First-principles data

gaseous ReBr4 (name: rhenium tetrabromide) was studied in B2GP-PLYP-D3(BJ)//ωB97X-D3(BJ) (remark: not checked against measurements), where its IE_v equals 7.99 eV, its adiabatic ionization energy (AIE) equals 7.58 eV, its vertical electron affinity (VEA) equals 2.66 eV, its electron affinity E(optimized neutral) − E(optimized anion) equals 3.31 eV and its negative-ion vertical detachment energy equals 4.13 eV.
the process CH3C(O)OOH + Ge(SiH3)2(OSiH3)2 → CH3COOH + Ge(SiH3)(OSiH3)3 in the aqueous phase (solutes in molecular (undissociated) form, 1 M in pure water, implicit solvation only) was studied in ωB97M-V/SMD//B3LYP-D4 (remark: checked against only a few measurements), where its Gibbs free energy change for the reaction at 25 °C equals -459.9 kJ mol⁻¹ and its electronic reaction energy equals -468.1 kJ mol⁻¹.
An In atom (bonded to 5 O at 2.08 to 2.22 Å) in amorphous In-Ga-Zn-O (In:Ga:Zn = 5:1:6) (pristine structure from quench run 2) was studied in r²SCAN with semicore states (remark: such values missed their lab check, which had only other elements; a learned potential made the glass), where its ¹¹⁵In NQCC (C_Q) equals -193 MHz.
Within DFT-LDA, a coherent periodic TiO2/ZrO2 multilayer in the anatase structure with (100)-oriented layers (1 and 1 cation planes in turn, stress-free, space group P21/m, the ideal anatase cell's axes, single domain at 0 K and fixed strain) (remark: the same calculation in r2SCAN+rVV10 missed its lab check) is found to have an average static dielectric constant of 27.4, a cross-plane static dielectric constant κ of 24.9, an a-axis static dielectric constant of 25.4, a static κ along the b axis of 38.5 and a static permittivity parallel to the c axis of 18.2.
gaseous MoOBr3 (N2 bath gas at 100 Pa, reactant at 10 Pa) was studied in unimolecular rate theory on CCSD(T)//PBE0-D3(BJ) (remark: the same calculation in ωB97M-V missed its lab check on main-group rates), where its log10 of an upper bound on the total one-step unimolecular decomposition rate in s⁻¹ at 100 °C equals -20.4, its log10 of an upper bound on the total one-step unimolecular decomposition rate in s⁻¹ at 200 °C equals -13.1, its log10 of an upper bound on the total one-step unimolecular decomposition rate in s⁻¹ at 300 °C equals -8.6, its log10 of an upper bound on the total one-step unimolecular decomposition rate in s⁻¹ at 400 °C equals -5.4 and its temperature giving an upper bound of 0.01 s⁻¹ on the total first-order rate constant for one-step unimolecular decomposition equals 570 °C.
Within B3LYP-D4/C-PCM with 12 explicit outer waters, aqueous [VO3Cl]²⁻ (tetrahedral, singlet) is found to have an average V–Cl bond length of 2.276 Å, an average V–O(oxo) bond length of 1.668 Å, a number of H-bonds donated to outer-shell waters of 0.00 and a no. of H-bonds accepted from outer H₂O of 7.
interstitial H in a-InGaZnO4 at a reduced density of 5.24 g/cm³ (realization no. 4 of the 168-atom cell) was studied in HSE06 (relaxed in HSE06) + transition-state theory with r²SCAN prefactors (remark: a learned potential made the glass; the activation energy is too high, to judge by measurements), where its log10 D (cm²/s) at 100 °C, EF at the CBM, with trapping in charge state -1 equals -19.1, its log10 D (cm²/s) at 200 °C, EF at the CBM, with trapping in charge state -1 equals -15.6, its log10 D (cm²/s) at 300 °C, EF at the CBM, with trapping in charge state -1 equals -13.3 and its log10 D (cm²/s) at 400 °C, EF at the CBM, with trapping in charge state -1 equals -11.7.
the gas-phase ligand exchange ScCp3 + Al(CH3)3 → Sc(CH3)Cp2 + Al(CH3)2Cp was studied in transition-state theory with Eckart tunneling on r²SCAN-D4//ωB97X-D3(BJ) (remark: not checked against measurements; overstated, as the saddle lies below the reactants), where its log₁₀ of the rate coefficient in cm³ molecule⁻¹ s⁻¹ at 100 °C in the high-pressure limit equals -15.0, its log₁₀ of the rate coefficient in cm³ molecule⁻¹ s⁻¹ at 200 °C in the high-pressure limit equals -14.8, its log₁₀ of the rate coefficient in cm³ molecule⁻¹ s⁻¹ at 300 °C in the high-pressure limit equals -14.7 and its log₁₀ of the rate coefficient in cm³ molecule⁻¹ s⁻¹ at 400 °C in the high-pressure limit equals -14.7.
the aqueous cleavage of the Si-O bond of Si(OH)3-OSi(OH)3 (a cluster model of SiO2) by H2PO4⁻ (3 further explicit waters, etchant at 1 mol/L, associative path) was studied in ωB97M-V/SMD//B3LYP-D4 (remark: this method missed its lab check), where its largest free energy barrier at 25 °C measured from the reactants or any preceding minimum equals 65.9 kJ mol⁻¹, its log10 of the Eyring rate constant per bond (s⁻¹) at 25 °C and 1 M etchant equals 1.3 and its log10 k_Eyring (second order, per bond, k in L mol⁻¹ s⁻¹, dilute limit, 25 °C) equals 3.1.
(CH3)3CN-precovered Mo(110) (2.9 (CH3)3CN per nm²) with adsorbed H2 (supercell area of 1.75 nm²) was studied in rev-vdW-DF2 (remark: an adsorbed state may be short-lived; it may split as it lands), where its net QTAIM charge on the adsorbate equals -0.20 e, its change in work function due to adsorption equals -0.05 eV and its highest adsorbate normal-mode frequency (harmonic approximation) equals 2303 1/cm.
Within CCSD(T)//ωB97X-D3(BJ), the gas-phase dissociative ionization e⁻ + Mo(NtBu)H2 → MoH2⁺ (rearranged) + NtBu + 2 e⁻ (remark: not checked against measurements; a large triples correction) is found to have an Eth (thermochemical, 0 K) of 11.77 eV.
Within r²SCAN+rVV10, Al-doped monoclinic Hf0.5Zr0.5O2 (P21/c) with Al on 6.25% of cation sites and charge-compensating vacancies on 1.56% of O sites (film constrained in plane to the (001) net of the polar phase, biaxially strained by +3%, own lowest-energy orientation, alloy modeled by one Hf15Zr15Al2O63 SQS) (remark: not checked against measurements) is found to have an orientationally averaged static dielectric constant, clamped cell of 18.4, a strain-clamped static permittivity along the film normal, with both the long axis and the twofold axis in the plane of the film of 20.2, a mean optical dielectric constant of 4.59, a smallest principal static relative permittivity, strain-clamped of 15.8, an intermediate principal component of the static permittivity tensor (clamped) of 18.8 and a largest eigenvalue of the static dielectric tensor at fixed strain of 20.6.
Within harmonic transition-state theory on RPBE//rev-vdW-DF2, SiH3N(CH3)2(ads) → SiH2N(CH3)2(ads) + H(ads) on Si-terminated CoSi2(111) (remark: the saddle is mainly another motion than the bond's breaking) is found to have a log10 of the forward rate coefficient in s⁻¹ at 200 °C of 7.7, a log10 of the forward rate coefficient in s⁻¹ at 300 °C of 8.5, a log10 of the forward rate coefficient in s⁻¹ at 400 °C of 9.2, a log10 of the reverse rate constant in s⁻¹ at 300 °C, per site at unit coverages of -0.9 and a log10 of the reactive sticking probability at 300 °C of -10.9.
Within RPBE//rev-vdW-DF2, the reaction Rh(CH2CHCH2)(CO)2(g) → Rh(s) + 1/2 CH3CHCH2(g) + 1/2 CH2CCH2(g) + 2 CO(g) (remark: this method missed its lab check, putting depositions too far uphill) is found to have a reaction energy from total electronic energies of 1.66 eV, a Gibbs free energy of reaction at 200 °C and 1 bar partial pressure of each gas of 0.17 eV, a Gibbs free energy of reaction at 300 °C and 1 bar partial pressure of each gas of -0.11 eV and a Gibbs free energy of reaction at 400 °C and 1 bar partial pressure of each gas of -0.39 eV.
Within r2SCAN meta-GGA, chlorine incorporated in place of oxygen in an amorphous oxide of In, Ga and Zn in the atomic ratio 1:4:1 (site: O, original bonds: O–Ga 1.83 Å, O–Ga 1.92 Å, O–Ga 2.15 Å) (remark: a learned potential made the glass; not checked against measurements; one site in one model) is found to have a reaction energy ΔE for V_O (charge 0) + ½Cl2 → filled site (charge +1) with EF at the conduction band minimum (negative if favourable) of -2.17 eV and a reaction energy ΔE for V_O (charge +2) + ½Cl2 → filled site (charge +1) with EF at the conduction band minimum (negative if favourable) of -2.07 eV.
Within rev-vdW-DF2, acetone adsorbed on bare C54-TiSi2(001) (0.64 intact molecules per nm²) (remark: not checked against measurements; the thin slab distorts; the surface is metastable, as it has a lower form) is found to have an Ead (negative values indicate attraction to the surface) of -2.07 eV.